Simulation summary

[HSE06 hybrid DFT] monoclinic TlHfS2Cl [P2_1/m]: calculated VBM–CBM gap = 2.25 eV
[HSE12] tetragonal Zr2TaSi2 [P4/mbm]: calculated VBM–CBM gap = 0.00 eV
[r2SCAN meta-GGA] orthorhombic K2OsO2Br3Cl [Fmm2]: calculated VBM–CBM gap = 2.08 eV
[vdW-DF-C09] orthorhombic PbHgS2 [Amm2]: calculated VBM–CBM gap = 0.00 eV
[HSE06 hybrid DFT] cubic RbSbF6 [Fm-3m]: calculated VBM–CBM gap = 7.93 eV
[DFT-LDA] W [Pm-3n], +0.5% uniaxial strain along [110]: calculated VBM–CBM gap = 0.00 eV; vs measured: unstrained W (β, Pm-3n): band gap 0 eV (a metal, no gap)
[HSE12s] orthorhombic Re2FeSn3 [Cmmm]: calculated VBM–CBM gap = 0.00 eV
[HSE06 hybrid DFT] triclinic HgC2N2S2 [P-1], cell parameters taken from MnC2N2S2: calculated VBM–CBM gap = 3.18 eV
[HSE06+D3(BJ)] triclinic H3BOF4 [P-1], at a pressure of 3 GPa: calculated VBM–CBM gap = 10.62 eV
[HSE06 hybrid DFT] Ni2AgIn3 [Cmmm]: calculated VBM–CBM gap = 0.00 eV
[DFT (PBEsol)] GaBNSb [P3m1], +3.6% biaxial strain in the (0001) plane, other dimensions held: calculated VBM–CBM gap = 0.00 eV
[DFT-LDA] Sc2RuIr [Fm-3m], on the lattice of Sc2RuCo: calculated VBM–CBM gap = 0.00 eV
[r2SCAN0] trigonal InAl2SbAs2 [P3m1]: calculated VBM–CBM gap = 1.92 eV
[MGGAC] cubic BN [F-43m], uniaxial strain ε = +2% along [001]: calculated VBM–CBM gap = 5.21 eV; vs measured: unstrained BN (cubic, F-43m): band gap 6.0 eV (uncertainty 0.5 eV, X-ray emission spectra)
[GW (G0W0@r2SCAN)] rhombohedral HgInPSe [R3m]: calculated VBM–CBM gap = 0.51 eV
[TASK] monoclinic AlIn3S6 [Cm]: calculated VBM–CBM gap = 3.21 eV
[DFT (PBEsol)] monoclinic Ca2SiO4 [C2/c]: calculated VBM–CBM gap = 4.62 eV
[HSE06 hybrid DFT] cubic RhIrAl2 [Fm-3m]: calculated VBM–CBM gap = 0.00 eV
[optB86b-vdW] NiSi2 [Fm-3m]: calculated VBM–CBM gap = 0.00 eV
[TM] cubic MgRuIrSn [F-43m]: calculated VBM–CBM gap = 0.00 eV
[PBEsol+DMFT] tetragonal Ti2Pt2InSb [I-42d]: calculated VBM–CBM gap = 0.69 eV
[TPSS] tetragonal ZrIn2Ga [P4/mmm]: calculated VBM–CBM gap = 0.00 eV
[HSE06 hybrid DFT] monoclinic Ag2ZnSiSSe3 [Cm], biaxially strained by -2.4% in the (100) plane, cell otherwise fixed: calculated VBM–CBM gap = 1.71 eV
[B3LYP] cubic Cd3ZnS4 [P-43m], at a pressure of 1.5 GPa: calculated VBM–CBM gap = 2.69 eV
[HSE06 hybrid DFT] rhombohedral In3BPSb3 [R3m]: calculated VBM–CBM gap = 0.00 eV
[DFT (PBEsol)] trigonal Sr3SSe2 [P-3m1], uniaxial strain ε = +0.5% along [1-100]: calculated VBM–CBM gap = 2.06 eV
[M06-2X] rhombohedral CsH [R3m]: calculated VBM–CBM gap = 5.10 eV; vs measured: CsH (Fm-3m): band gap 4.4 eV (at zero pressure)
[B1WC] tetragonal GaAl2As3 [I-4m2], at a pressure of 2 GPa: calculated VBM–CBM gap = 2.07 eV
[HISS] monoclinic Li3Ga3SSe5 [Cm]: calculated VBM–CBM gap = 0.00 eV
[HSE06 hybrid DFT] rhombohedral MgCd2ZnO4 [R3m], sheared by +5.4% between the [0001] and [11-20] axes: calculated VBM–CBM gap = 1.53 eV
[r2SCAN+D3(BJ)-ATM] rhombohedral KInCl3 [R3]: calculated VBM–CBM gap = 2.41 eV
[vdW-DF2] monoclinic LaZnAl [C2/m]: calculated VBM–CBM gap = 0.00 eV